Calculated properties

compound, space group, system, functional, remark, result
monoclinic ZrO2, P21/c, "B on Zr's site, charge -1, B relaxed off the site, like an interstitial beside a vacancy, no free-carrier scattering, averaged over directions", r2SCAN + T-matrix and Boltzmann transport, this method missed its lab check on dopants that give free carriers; the defect's scattering is probably a little low; the host's anharmonic force constants fit less well than usual, threshold defect concentration (lowering the lattice thermal conductivity at 300 K by 10%) 3.5e+19 cm⁻³; threshold defect concentration (lowering the lattice thermal conductivity at 300 K by 50%) 5e+20 cm⁻³
cubic boron phosphide, -, "Y incorporated on the B sublattice, charge q = 0, with off-site relaxation of Y", r2SCAN + T-matrix and Boltzmann transport, this method missed its lab check; may not be converged in the phonon mesh, threshold defect concentration (lowering the lattice thermal conductivity at 300 K by 10%) 1.2e+18 cm⁻³; threshold defect concentration (lowering the lattice thermal conductivity at 300 K by 50%) 2e+19 cm⁻³
BN, F-43m, "H on N's site, charge +1, 1 unpaired electron, no free-carrier scattering", r2SCAN + T-matrix and Boltzmann transport, this method missed its lab check on dopants that give free carriers; the defect's scattering is probably a little low; leaves out scattering by the defect's spin or reorientation, threshold defect concentration (lowering the lattice thermal conductivity at 300 K by 10%) 2.1e+18 cm⁻³; threshold defect concentration (lowering the lattice thermal conductivity at 300 K by 50%) 3.5e+19 cm⁻³
α-beryllium oxide, -, "F incorporated on the O sublattice, charge state +1, free-carrier scattering neglected, directionally averaged", HSE06 (partly with r2SCAN force constants) + T-matrix and Boltzmann transport, the same calculation in r2SCAN missed its lab check on dopants that give free carriers; the defect's scattering is probably a little low, threshold defect concentration (lowering the lattice thermal conductivity at 300 K by 10%) 1.8e+19 cm⁻³; threshold defect concentration (lowering the lattice thermal conductivity at 300 K by 50%) 2.3e+20 cm⁻³
Ge (germanium), -, "substitutional O, net charge -2, off-centre O in the optimised geometry, akin to an interstitial with an adjacent vacancy, scattering by mobile carriers omitted", r2SCAN + T-matrix and Boltzmann transport, "this method missed its lab check on dopants that give free carriers; rough, as its electronic state depends on the k-points; rough, as an atom is too loosely held to be harmonic; sensitive to a small gap between the defect's levels", threshold defect concentration (lowering the lattice thermal conductivity at 300 K by 10%) 2.9e+18 cm⁻³; threshold defect concentration (lowering the lattice thermal conductivity at 300 K by 50%) 5e+19 cm⁻³
3C-silicon carbide, "F4̄3m, #216", "P incorporated on the C sublattice, charge state +1, free-carrier scattering neglected", r2SCAN + T-matrix and Boltzmann transport, this method missed its lab check on dopants that give free carriers; the defect's scattering is probably a little low; may not be converged in the phonon mesh, threshold defect concentration (lowering the lattice thermal conductivity at 300 K by 10%) 1e+19 cm⁻³; threshold defect concentration (lowering the lattice thermal conductivity at 300 K by 50%) 3.1e+20 cm⁻³
GaN (gallium nitride), -, "As incorporated on the Ga sublattice, charge state +2, free-carrier scattering neglected, directionally averaged", r2SCAN + T-matrix and Boltzmann transport, this method missed its lab check on dopants that give free carriers; the defect's scattering is probably a little low, threshold defect concentration (lowering the lattice thermal conductivity at 300 K by 10%) 2.3e+19 cm⁻³; threshold defect concentration (lowering the lattice thermal conductivity at 300 K by 50%) 5.4e+20 cm⁻³
zinc-blende Ge₀.₅Si₀.₅, "F4̄3m, #216", "P incorporated on the Ge sublattice, ordered approximant, net defect charge +1 e, e-ph scattering omitted", PBEsol (partly with r2SCAN force constants) + T-matrix and Boltzmann transport, "the same calculation in r2SCAN missed its lab check on dopants that give free carriers; the real, disordered material conducts heat much less well", threshold defect concentration (lowering the lattice thermal conductivity at 300 K by 10%) 2.4e+19 cm⁻³; threshold defect concentration (lowering the lattice thermal conductivity at 300 K by 50%) 3.8e+20 cm⁻³
C, Fd-3m, "interstitial As, charge +1, 2 unpaired electrons, no free-carrier scattering", r2SCAN + T-matrix and Boltzmann transport, this method missed its lab check on dopants that give free carriers; leaves out scattering by the defect's spin or reorientation, threshold defect concentration (lowering the lattice thermal conductivity at 300 K by 10%) 7.7e+17 cm⁻³; threshold defect concentration (lowering the lattice thermal conductivity at 300 K by 50%) 1.1e+19 cm⁻³
cubic indium oxide, -, "Be incorporated on the In sublattice, In site with C2 symmetry, -1 charge state, Be off-center, free-carrier scattering neglected", PBEsol (partly with r2SCAN force constants) + T-matrix and Boltzmann transport, the same calculation in r2SCAN missed its lab check on dopants that give free carriers; the defect's scattering is probably a little low, threshold defect concentration (lowering the lattice thermal conductivity at 300 K by 10%) 5.1e+19 cm⁻³; threshold defect concentration (lowering the lattice thermal conductivity at 300 K by 50%) 9.6e+20 cm⁻³
β-gallium oxide, "C2/m, #12", "Se incorporated on the O sublattice, threefold-coordinated O site (two octahedral Ga neighbors), neutral charge state, directionally averaged", PBEsol (partly with r2SCAN force constants) + T-matrix and Boltzmann transport, the same calculation in r2SCAN missed its lab check, threshold defect concentration (lowering the lattice thermal conductivity at 300 K by 10%) 7.4e+19 cm⁻³
AlAs (aluminum arsenide), -, "arsenic vacancies, charge state +3, free-carrier scattering neglected", r2SCAN + T-matrix and Boltzmann transport, this method missed its lab check on dopants that give free carriers; the defect's scattering is probably a little low; a lower structure may have been missed; this charge state may not be the stable one, threshold defect concentration (lowering the lattice thermal conductivity at 300 K by 10%) 1.4e+18 cm⁻³; threshold defect concentration (lowering the lattice thermal conductivity at 300 K by 50%) 1.7e+19 cm⁻³
AlN (aluminum nitride), -, "P incorporated on the Al sublattice, charge state +2, free-carrier scattering neglected, directionally averaged", r2SCAN + T-matrix and Boltzmann transport, this method missed its lab check on dopants that give free carriers; the defect's scattering is probably a little low, threshold defect concentration (lowering the lattice thermal conductivity at 300 K by 10%) 2.9e+19 cm⁻³; threshold defect concentration (lowering the lattice thermal conductivity at 300 K by 50%) 5.2e+20 cm⁻³
Si (silicon), -, "substitutional Er, q = -1, Er relaxed off-site, no electron–phonon scattering", PBEsol (partly with r2SCAN force constants) + T-matrix and Boltzmann transport, "the same calculation in r2SCAN missed its lab check on dopants that give free carriers; from a small supercell, whose images affect the defect strongly; rough, as it relaxed to another structure than r2SCAN's; that move may be an artifact of one k-point; rough, as its distortion may be an artifact of one k-point", threshold defect concentration (lowering the lattice thermal conductivity at 300 K by 10%) 9.5e+17 cm⁻³; threshold defect concentration (lowering the lattice thermal conductivity at 300 K by 50%) 1.7e+19 cm⁻³
AlSb (aluminum antimonide), -, "B incorporated on the Al sublattice, charge state q = 0", HSE06 (partly with r2SCAN force constants) + T-matrix and Boltzmann transport, the same calculation in r2SCAN missed its lab check, threshold defect concentration (lowering the lattice thermal conductivity at 300 K by 10%) 6.6e+18 cm⁻³; threshold defect concentration (lowering the lattice thermal conductivity at 300 K by 50%) 1.3e+20 cm⁻³
ZnInGaO₄ (indium gallium zinc oxide), "R3m, #160", "Ca incorporated on the In sublattice, ordered structure, charge state -1, phonon-carrier scattering neglected, directionally averaged", r2SCAN + T-matrix and Boltzmann transport, "this method missed its lab check on dopants that give free carriers; the defect's scattering is probably a little low; the real, disordered material conducts heat much less well", threshold defect concentration (lowering the lattice thermal conductivity at 300 K by 10%) 1.5e+20 cm⁻³